Simulation summary

| Compound | Space group | System | Method | Remark | Result |
|---|---|---|---|---|---|
| GaAs (110) (clean surface, in-plane strain +1.5%) | - | reaction AsH3(g) → AsH2* + H* (dissociative adsorption; AsH2 goes to the Ga atom and H to the As atom) at two bonded surface atoms (bare Ga and bare As), 1.39 nm² cell | r2SCAN+rVV10 | not checked against measurements | adsorption energy before reaction (negative if bound) -0.66 eV; energy of reaction, from isolated reactants to product -0.77 eV |
| cubic Y2O3 | Ia-3 | calcium–fluorine defect pair (Ca_Y–F_O), charge -1, spin 1/2, on the Y site with 6 O at a mean 2.28 Å, about C1 symmetry, nucleus: O with 4 Y at 2.21 to 2.28 Å, 2.25 Å from the atom with the most spin | PBEsol on HSE06 geometries | - | a_iso(¹⁷O) -12.4 MHz; axial component of the ¹⁷O hyperfine tensor, (A∥ − A_iso)/2 -2.97 MHz; N↑ − N↓ in the atom's Voronoi cell 0.060 electrons |
| bare Cu(111) | - | band of the skeletal bend at CH bonded to two C (mixed with the skeletal bend at C bonded to two C and N; the 3rd highest in wavenumber of 5 such; one mode per cell) at the reacting site after the step aniline → NHPh* + H* (aniline dissociates at a bond to H), 0.9 nm² cell | r2SCAN+rVV10 | not checked against measurements; the product may have lower forms | IR intensity per cell with the field normal to the surface 6.7 km/mol |
| SiC | F-43m | B on Si's site at the Si core of the Lomer edge dislocation, Burgers vector 1/2⟨110⟩, line along ⟨110⟩, glide plane (001), core structure: 5/7 ring, one defect per 12.3 Å of line | HSE06 on r2SCAN geometries | not checked against measurements; the crystal between the cell's cores is strongly sheared | ground-state charge of the core-segregated defect with EF at the middle of the band gap 1 e; thermodynamically stable defect charge state in bulk, midgap Fermi level -1 e; charge transition level ε(+1/-1) at the dislocation core, relative to the bulk VBM 1.21 eV; 0/-1 charge-state transition energy in the bulk crystal, away from the dislocation, referenced to the bulk valence band edge 0.39 eV |
| the product complex of the gas-phase silylation Cu(dmap)2 + SiHCl3 → Cu(SiCl3)(dmap) + Hdmap | - | doublet; Hdmap: 1-dimethylamino-2-propanol, dmap: 1-dimethylamino-2-propoxide | ωB97M-V//ωB97X-D3(BJ) | not checked against measurements | relative enthalpy at 298 K (vs. separated reactants) -34.5 kJ mol⁻¹ |
| rutile GeO2 | - | vanadium on the germanium site, charge -1, spin 1, about D2h symmetry, nucleus: O with 2 Ge at 1.84 Å and 1 V at 1.97 Å, 1.97 Å from the atom with the most spin, mean of 2 alike | hybrid DFT (HSE06) | - | a_iso(¹⁷O) 4.60 MHz; axial component of the ¹⁷O hyperfine tensor, (A∥ − A_iso)/2 0.79 MHz; electric quadrupole interaction constant eQV_zz/h of O-17 6.27 MHz; η 0.56; N↑ − N↓ in the atom's Voronoi cell 0.005 electrons; s contribution to the site's PAW-sphere spin magnetisation -0.001 electrons |
| Co(CO)3(NO)/Si(111):H, with each top-layer Si bonded to a single H | - | coverage 0.87 per nm², intact | r2SCAN+rVV10 | - | deformation energy of the surface 0.00 eV; adsorbate deformation energy 0.00 eV; interaction energy between the distorted adsorbate and distorted surface -0.28 eV; nonlocal dispersion component of E_ads -0.23 eV |
| β-Si3N4(0001) with 6.0 NH2 and 6.0 NH per nm² | - | band of the scissor of NH2 bonded to Si (2 modes per cell) at the reacting site after the step N-H* + Si(nPr)(OMe)3 → N-Si(nPr)(OMe)2* + MeOH, 1.5 nm² cell | rev-vdW-DF2 | such values missed their lab check in r2SCAN+rVV10; the product may have lower forms | intensity-weighted mean harmonic frequency 1481 cm⁻¹ |
| monolayer SiS in the SnS structure | - | in a form with no polar shift, on its own relaxed lattice | DFT-LDA | not checked against measurements; the gap closes away from the polar form, so it's sensitive to the k-mesh; the gap closes, so it's sensitive to the k-mesh | energy relative to the polar phase 164.96 meV per 4-atom cell |
| conversion of cyclo[CH(CH3)CH2N(CH3)2SiO]* into SiN(CH2CH(CH3)(O))(CH3)2* on nickel(111) | - | - | rev-vdW-DF2 | not checked against measurements | surface reaction energy ΔE, each adsorbate in its own cell 1.00 eV |
| Al2O3 (amorphous, clean surface) | - | etch step PF3(g) → F (on 1 Al) + PF2 (on 1 O) (PF3 breaking its P-F bond), 1.11 nm² cell | r2SCAN+rVV10 | not checked against measurements; one patch of a glass that a learned potential made | reactant adsorption energy (negative if bound) -0.79 eV; ΔE_rxn from isolated reactants to product -2.26 eV |
| F2 adsorbed on hydroxylated m-HfO2(001), 7.6 bridging OH nm⁻² | - | coverage 0.95 per nm², reacted: split into 2 × F (on Hf), 1 F-F bond opened | HSE06-D3//r2SCAN+rVV10 | not checked against measurements; other products may be lower | reactive adsorption energy E_ads vs. gas-phase adsorbate (more negative = stronger binding) -3.95 eV |
| non-crystalline InGaZnO4 formed by cooling at 3 kelvin per picosecond | - | Ga atom (bonded to 5 O; 3.59 Å from the defect) at interstitial H (charge +1; as a hydroxyl; nearest metals Ga at 2.3 Å, Ga at 2.6 Å, In at 2.8 Å, Zn at 2.9 Å and In at 3.0 Å) | DFT (r2SCAN) | such values missed their lab check; a learned potential made the glass; includes a lasting rearrangement of the glass | ⁷¹Ga NMR quadrupolar coupling parameter C_Q -2.3 MHz; quadrupole asymmetry parameter η 0.50 |
| Ce-substituted Pbca Hf0.5Zr0.5O2 (antipolar orthorhombic), Ce/(all cations) = 12.5% | - | clamped to the polar phase's (111) plane at 0% biaxial strain, in its own lowest orientation, one quasi-random Hf14Zr14Ce4O64 cell | r2SCAN+rVV10 | - | O effective coordination number 3.4; mean bond length of oxygen atoms 2.158 Å |
| reaction N2* → 2 N* on Al/Cu-terminated η2-CuAl(001) (axes b < c < a) | - | - | RPBE//rev-vdW-DF2 | - | transition-state energy relative to the gas-phase reactant 2.20 eV |
| GaN | - | zinc–zinc defect pair (Zn_Ga–Zn_Ga), charge -1, spin 1/2, about Cs symmetry | PBEsol on HSE06 geometries | - | combined contribution of all gallium atoms to the net spin magnetisation 0.01 electrons; combined contribution of all nitrogen atoms to the net spin magnetisation 0.91 electrons; combined contribution of all zinc atoms to the net spin magnetisation 0.08 electrons |
| InAl3P4 | P-43m | Bi on In's site, an ordered alloy | hybrid DFT (HSE06) | - | r_min(Bi–P), charge state q = +2 2.58 Å; Bi displacement from the ideal lattice site, charge state +2 0.01 Å; r_min(Bi–P), charge state q = +1 2.63 Å; Bi displacement from the ideal lattice site, charge state +1 0.00 Å; r_min(Bi–P), charge state q = 0 2.70 Å; Bi displacement from the ideal lattice site, charge state 0 0.01 Å |
| bare anatase TiO2(101) | - | Cl atom (bonded to Si) of intact adsorbed SiHCl3, coverage 0.86 per nm² | r2SCAN ΔSCF on r2SCAN+rVV10 geometries | not checked against measurements; at best metastable, as a reacted form is lower | Cl 2p3/2 core-electron binding energy shift (ΔCEBE) relative to Cl bound to Si in an isolated SiHCl3 molecule -0.45 eV; initial-state component of the Cl 2p3/2 binding energy shift with respect to Cl bound to Si in gaseous SiHCl3 0.53 eV; Cl 2p3/2 core-level shift minus its initial-state part, relative to Cl bonded to Si in gas-phase SiHCl3 -0.98 eV |
| polar orthorhombic (Pca21) HfO2 with Sr on 6.25% of the cation sites and Mo on 6.25% of the cation sites | - | stress-free, one quasi-random Hf28Sr2Mo2O64 cell | hybrid DFT (HSE06) | - | average clamped static dielectric constant 26.5; clamped static relative permittivity along a (long axis) 20.3; κ along b (static, fixed strain) 28.1; static relative permittivity εr along the polar c-axis at constant strain 31.2 |
| Te-doped BP (F-43m, 3.12% of P sites substituted, 1.3×10²¹ cm⁻³) | - | periodic array of neutral dopants, at the undoped r2SCAN lattice, no spin-orbit coupling | LAK on r2SCAN geometries | not checked against measurements | penetration of the Fermi level into the conduction band of the impurity-free host with as many electrons in a uniform positive background 0.297 eV |
| reactant complex of the gas-phase abstraction W((CH3)3CN)2(N(CH3)2)2 + OH → W(CH3C(CH2)(CH3)N)((CH3)3CN)(N(CH3)2)2 + H2O | - | doublet | PW6B95-D3(BJ)//ωB97X-D3(BJ) | not checked against measurements | relative enthalpy at 298 K (vs. separated reactants) -165.1 kJ mol⁻¹ |
| monoclinic ZrO2 | P2_1/c | yttrium–yttrium defect pair (Y_Zr–Y_Zr), charge 0 | DFT (r2SCAN) | - | mean Bader charge on the 2 O atoms in the lower-valued of 2 groups at 3.1 Å from the defect centre -1.35 e; partial charge q from Bader analysis of one O atom 3.1 Å away from the defect center, the higher in signed value of 2 types there -0.75 e; Bader charge of one O atom 3.2 Å from the defect center -1.32 e; Bader charge of one O atom 3.9 Å from the defect center -1.36 e; Bader charge of one O atom 4.0 Å from the defect center -1.36 e; Bader charge of one Zr atom 4.2 Å from the defect center 2.66 e |
| cell of 16 ZnO formula units in the NaCl structure with 1 Be substituting for Zn | - | stress-free, space group R3m, pseudocubic axes a ≤ b ≤ c | r2SCAN+rVV10 | not checked against measurements | lattice parameter a 4.251 Å; unit-cell edge length b 4.251 Å; unit-cell dimension c 4.251 Å; V/f.u. 19.21 Å^3; max. cell-angle deviation from 90° 0.3 degrees |
| reaction 3 HfI4(g) + 9/2 N2H4(g) → Hf3N4(s) + 3/2 N2(g) + 2 NH3(g) + 12 HI(g) | - | - | rev-vdW-DF2 | this method missed its lab check, putting depositions too far uphill | electronic energy change of the reaction, ΔE 0.25 eV; Gibbs free energy change at 200 °C for gaseous reactants and products each at 1 bar -6.21 eV; Gibbs free energy change at 300 °C for gaseous reactants and products each at 1 bar -7.17 eV; Gibbs free energy change at 400 °C for gaseous reactants and products each at 1 bar -8.14 eV |